DFT results

breakup of the free Ta(NH2)5⁻ ion into separated Ta(NH2)4 and NH2⁻ fragments by ωB97M-V//ωB97X-D3(BJ) (remark: not checked against measurements) => dissociation energy at 0 K 2.92 eV
helium–scandium neutral-atom pair in isolation, different orbitals for different spins, lowest state found by scalar-relativistic r2SCAN => expectation value of S² (3.25 Å apart) 1.22, expectation value of S² (3.5 Å apart) 1.21
Al3Sc, (223) surface, L12 structure, unreconstructed, vicinal to (111), second lowest-energy edge termination in PBEsol at midway chemical potentials, whose least coordinated atom is Al with 7 neighbours, with 0.33 fewer Sc atoms per period than the crystal and its terraces would have by DFT-PBEsol (remark: not checked against measurements) => surface energy (chemical potentials midway between the pure elements' limits) 1.58 J/m²
reaction Ti(CH3CH(CH3)O)2(NH3)* → Ti(CH3CH(CH3)O)2* + NH3* on N/Ti-terminated TiN(100) by harmonic transition-state theory on r2SCAN+rVV10//rev-vdW-DF2 (remark: the same calculation in rev-vdW-DF2 missed its lab check on barriers) => log10 of the forward rate constant in s⁻¹ (200 °C) 8.0, log10 of the forward rate constant in s⁻¹ (300 °C) 8.8, log10 of the forward rate constant in s⁻¹ (400 °C) 9.3, log10 of the backward rate constant in s⁻¹ (300 °C, per site at unit coverages) 8.5
HfCp2Cl2 adsorbed on 4H-SiC(0001), with one OH on each top Si atom, coverage 1.02 × 10¹⁴ cm⁻², molecular state by rev-vdW-DF2//r2SCAN+rVV10 (remark: not checked against measurements; an idealized termination) => adsorption energy (negative if bound) -0.59 eV
gaseous ZnMe(OiPr), name: isopropoxo(methyl)zinc by binary-encounter-Bethe (BEB) theory on Hartree-Fock orbitals with an ωB97M-V threshold (remark: not checked against measurements) => electron-impact ionization rate coefficient (Maxwellian electrons, kT = 2 eV) 3e-16 m³/s, electron-impact ionization rate coefficient (Maxwellian electrons, kT = 3 eV) 2.5e-15 m³/s, electron-impact ionization rate coefficient (Maxwellian electrons, kT = 5 eV) 1.7e-14 m³/s, electron-impact ionization rate coefficient (Maxwellian electrons, kT = 10 eV) 9.5e-14 m³/s
aqueous conversion of [Zn(C5H7O2)(H2O)4]⁺ (octahedral, singlet, ligand bound by 2 carbonyl O) to [Zn(C5H7O2)(H2O)3]⁺ (trigonal bipyramidal, singlet, ligand bound by 2 carbonyl O), balanced by liquid water; ligand, in any protonation state: acetylacetonate by PBE0-D3(BJ)/SMD//B3LYP-D4 with no outer waters (remark: not checked against measurements) => standard Gibbs energy change at 25 °C 1.3 kJ/mol
2H-MoS2 (P63/mmc) with Nb on 4.17% of the Mo sites (7.7×10²⁰ cm⁻³), bulk layered crystal, periodic array of neutral dopants, at the undoped r2SCAN+rVV10 lattice, no spin-orbit coupling by TASK on r2SCAN+rVV10 geometries (remark: not checked against measurements) => Fermi level below the valence band edge (undoped host with as many holes in rigid bands) 0.400 eV, density of states at the Fermi level (undoped host with as many holes in rigid bands) 3.2e+21 per eV per cm³